the cleavage of CH2CCHC(CH2)O* into CH2CCHCCH2* and O* on Al/Cu-terminated η2-CuAl(001) (setting with b shortest and a longest) was studied in rev-vdW-DF2 (remark: a much lower path may exist), where its C-O distance in the transition state (breaking bond) equals 1.85 Å, its magnitude of the transition state's imaginary frequency (rigid slab) equals 311 cm-1, its net Bader charge on the adsorbate in the transition state equals -3.23 e and its zero-point correction to the forward barrier equals -0.10 eV.

Within TASK on r²SCAN geometries, anatase TiO2 (I41/amd) with W on 6.25% of the Ti sites (1.8×10²¹ cm⁻³) (periodic array of neutral dopants, at the undoped r2SCAN lattice, no spin-orbit coupling) (remark: not checked against measurements) is found to have a mean energy of the majority-spin W d level in the conduction band (above the valence band edge) of 3.52 eV, a bottom of the majority-spin W d level in the conduction band (above the valence band edge) of 2.80 eV, a top of the majority-spin W d level in the conduction band (above the valence band edge) of 3.85 eV, a filling of the majority-spin W d level in the conduction band of 54 % and a share on W of the majority-spin W d level in the conduction band of 44 %.

Within RPBE on rescaled r²SCAN geometries, a free-standing 3.09 nm thick (101) film of Os2Al3 (space group I4/mmm) (51 atomic layers, both faces Al-terminated and cut 0.59 Å above the next Al layer) (remark: not checked against measurements) is found to have an excess energy over the bulk crystal (0 K, surplus atoms referred to Al metal) of 0.088 eV/atom and an excess energy per nominal surface area (0 K, surplus atoms referred to Al metal) of 1.57 J/m².

tungsten thermal ALD on the W(110) surface by alternating WCl5 and (CH3)3CNH2 pulses (doses: 10 Pa for 2 s then 100 Pa for 10 s, with 5 s purges) was studied in a mean-field microkinetic model on RPBE//rev-vdW-DF2 (worse than guessing on published processes) (remark: this model missed its lab check; etching; that may be false, as this functional puts deposition too far uphill; etching may be this functional's error), where its net W growth per cycle (400 °C) equals -0.49 atoms/nm².

Within DFT-PBEsol, the point defect S_i in zinc-blende boron nitride (in the most stable geometry along its diffusion pathway) (remark: a rival form or path lies close; not checked against measurements) is found to have a lowest principal value of the elastic dipole (positive if it expands the crystal) (charge +2, Fermi level at the valence band top) of 38.0 eV, a middle principal value of the elastic dipole (positive if it expands the crystal) (charge +2, Fermi level at the valence band top) of 41.5 eV and a highest principal value of the elastic dipole (positive if it expands the crystal) (charge +2, Fermi level at the valence band top) of 63.4 eV.

The point defect Nb_Mg in magnesium oxide (MgO) (charge +2, spin 1/2, about D4h symmetry) was studied in r²SCAN on HSE06 geometries, where its net spin on all the Mg atoms equals 0.02 electrons, its net spin on all the Nb atoms equals 0.75 electrons and its net spin on all the O atoms equals 0.23 electrons.

heavily thallium-doped Si3Ge (P-4m2) with 4.17% silicon-site substitution (1.5×10²¹ cm⁻³) (ordered-alloy crystal, periodically repeated neutral dopant, C2v site next to 2 Si and 2 Ge, fixed undoped r2SCAN cell, no spin–orbit coupling) was studied in HSE06 on r²SCAN geometries (remark: this method missed its lab check; another form is close in energy, and other methods may prefer it), where its calculated change in the band gap (undoped host with as many holes in jellium) equals -0.002 eV, its optical effective mass (undoped host with as many holes in jellium) equals 0.374 m_e and its unscreened plasma energy (undoped host with as many holes in jellium) equals 2.36 eV.

Within rev-vdW-DF2//r²SCAN+rVV10, GaN (10-10) slab with every top Ga bonded to one NH2 and every top N to one H, after swapping 2.0 NH2/nm² for Br (cell area 0.99 nm²) is found to have a shift of the vacuum level from the unmodified surface (against the potential deep in the slab) of 0.82 eV.

A surface Hf atom (bonded to 6 O, and to O of the adsorbate; 1.3 Å below the adsorbate-free surface's top heavy atom) beside intact adsorbed EtCOOH on clean (-111)-oriented monoclinic HfO2 surface (adsorption density 0.76 nm⁻²) was studied in PBEsol ΔSCF on r²SCAN+rVV10 geometries (remark: its lab check passed, but had no case like this; its calibration, in a metal, may not carry over; at best metastable, as a reacted form is lower; a bond of the surface opens; less sure for a transition metal in a compound), where its core-level Hf 4f7/2 binding energy (from the vacuum level of the adsorbate-free surface, calibrated to one measured line) equals 21.32 eV.

The etch step *TaF2 + *F → TaF3(g) (the Ta is an adatom, and takes F from the terrace) on Ta(110) with 0.8 F per nm² on its terrace (1.23 nm² cell) was studied in rev-vdW-DF2//r²SCAN+rVV10 (remark: not checked against measurements), where its activation barrier equals 0.89 eV and its reverse barrier (from an intermediate) equals 0.41 eV.

Within HSE06 on r²SCAN geometries, an H atom (neighbours Ga at 1.58 Å (which has 3 O), In at 2.22 Å (5 O); nearest O at 2.62 and 2.65 Å; H at 2.17 Å) at an O vacancy holding two H (charge 0; as two H on metals; the missing O was bonded to 2 In and 1 Ga; nearest metals Ga at 2.0 Å, In at 2.0 Å, In at 2.2 Å, Ga at 3.2 Å and Ga at 3.4 Å) in amorphous In-Ga-Zn oxide (In:Ga:Zn = 3:2:1) (remark: such values missed their lab check, which had only other elements; a learned potential made the glass) is found to have a quadrupole coupling C_Q of ²H of 0.066 MHz and a field-gradient asymmetry η of 0.26.

Within r²SCAN molecular dynamics, the recoil ejection of Si from the surface of (100)-oriented Si slab with a 2×1 reconstruction and every dimer atom singly terminated by Cl (Si kicked along the outward surface normal with 13.44 eV, bonded by 4 Si-Si bonds, 3.15 Å beneath the topmost atom, 1.18 nm² supercell, T = 0 K, single trajectory) is found to have a kinetic energy of the Si along the normal (at 203.5 fs) of 0.27 eV.

the reaction Si2H6* → SiH3SiH2* + H* on Si-terminated PtSi(011) (axes b < a < c) precovered with 6.3 Cl per nm² (A = 1.58 nm²) was studied in rev-vdW-DF2 (remark: not checked against measurements; the surface itself rearranges), where its reaction energy (each species adsorbed separately) equals 0.15 eV.

P21/c monoclinic ZrO2 in which N occupies 3.12% and Cl occupies 3.12% of the anion sites (σ = 0, Zr32O60N2Cl2 supercell) was studied in r²SCAN+rVV10 (remark: not checked against measurements), where its Hill bulk modulus equals 162 GPa and its Hill shear modulus equals 91 GPa.

Within rev-vdW-DF2, Rh_Si in RhSi(011) (MnP type, Si termination, depth 4.2 Å) (indexed with b < a < c) (remark: this method missed its lab check on pure metals) is found to have a substitution energy (Rh taken from solid Rh, Si returned to solid Si) of 3.35 eV.

Within r²SCAN+rVV10, a dangling bond of O3≡Si• type near the SiO2/Si0.75Ge0.25(110) interface (Si0.75Ge0.25 strained to Si) (4.3 Å into the amorphous SiO2 from interface 2, total charge 0, reaction: Si-H + HCl → Si-Cl + H2) (remark: one path at one site in one model; the reactants have a lower arrangement; not checked against measurements) is found to have an energy of the initial state relative to the neutral passivated site alone and HCl in the gas of 0.68 eV.

Within DD-PBE0 on HSE06 geometries, the point defect Ru_Si in 4H-silicon carbide (4H polytype, charge -1, spin 1/2, on the hexagonal site of Si, about Cs symmetry, nucleus: C with 3 Si at 1.85 to 1.87 Å and 1 Ru at 2.00 Å, 2.0 Å from the atom with the most spin, mean of 2 alike) is found to have an isotropic ¹³C hyperfine coupling a of -7.93 MHz, an axial ¹³C hyperfine coupling b (A∥ = a + 2b) of 3.26 MHz and a net spin on the atom (in its Voronoi cell) of 0.037 electrons.

the elementary step cyclo[CCH2CH2CHCHCH2CH2CH]* → cyclo[CCCH2CH2CHCHCH2CH2]* + H* on the Ir(100) surface was studied in RPBE//rev-vdW-DF2, where its activation barrier from the adsorbed reactant equals 0.16 eV.

The point defect Au_Mg in ZnMgSe2 (space group P-4m2) (chemically ordered alloy) was studied in r²SCAN+rVV10 with HSE06 band edges + a polaron self-interaction correction (remark: spin-orbit coupling matters here, and is left out; less sure for a partly filled d or f shell; the host's gap may be too narrow; this method missed its lab check), where its transition level above valence band (0/-1) equals 1.44 eV and its transition level below conduction band (0/-1) equals 1.50 eV.

an excess Mg atom in non-crystalline W50Si20N30 (largest interstitial voids as initial sites, relaxed, arithmetic mean over sites) was studied in RPBE on r²SCAN geometries (remark: the same calculation in r2SCAN missed its lab check; a learned potential made the glass; the glass settled further at some sites; other atoms move most in some hops; some hops don't start from their lowest state; single hops understate the barrier to diffusion), where its barrier of the easiest single hop equals 1.80 eV and its solution energy at the easiest hop's saddle (against bulk Mg) equals 1.62 eV.

Within r²SCAN-D4/SMD//B3LYP-D4 with no outer waters and a literature proton hydration energy, the aqueous-phase deprotonation reaction [Y(C2H4NO2)(H2O)6]²⁺ → [Y(C2H4NO2)(OH)(H2O)5]⁺ + H⁺ (ligand, in any protonation state: glycinate) (remark: the same calculation in ωB97M-V/SMD missed its lab check; the method's mean absolute error on like measurements is 4.0 log units) is found to have a pKa at 25 °C of 8.5.

Within r²SCAN+rVV10, the etch step (*O)2SiF2 + ClF3(g) → (*O)SiF3 + *OClF2 (ClF3 breaking the Si-O back bond; once the site has reacted with 1 HF) on F/α-cristobalite SiO2(101) at a coverage of 4.9 nm⁻² (in-plane cell area of 1.63 nm²) (remark: charges from the smooth valence density) is found to have a total Bader charge of the atoms that came from the gas (with the products adsorbed) of -0.44 e.

The reaction GeCl4(g) → GeCl3* + Cl* (dissociative adsorption) at the two atoms of one dimer (bare Ge and bare Ge) on Cl/Ge(001)-(2×1), Cl-covered everywhere but the reaction site (surface supercell of 2.56 nm²) was studied in r²SCAN+rVV10 (remark: this method missed its lab check on barriers), where its activation barrier (from the adsorbed state) equals 0.53 eV, its transition-state energy (relative to the separated reactants) equals -0.14 eV, its reverse barrier equals 1.72 eV and its overall barrier (largest rise from any state to a later one) equals 0.53 eV.

a single Cu adatom at an A step (with a square microfacet) of Re(0001) was studied in r²SCAN+rVV10, where its energy at the step's foot relative to the terrace equals -0.779 eV.